Calculated properties

| compound | symmetry | case | theory | result |
|---|---|---|---|---|
| Fe3Pt4Ag | P4/mmm | - | DFT (r2SCAN) | formation energy -0.27 eV/atom |
| MnZrO3 | R-3 | temperature: 300 | r2SCAN+U | share of the heat-carrying phonons' scattering that is by four-phonon collisions at 300 K by the Boltzmann equation in r2SCAN+U 8.4 %; free path beyond which half of the heat is carried at 300 K by the Boltzmann equation in r2SCAN+U 53.5 nm; rise in the lattice thermal conductivity in r2SCAN+U at 300 K with one isotope of each element 0.46 % |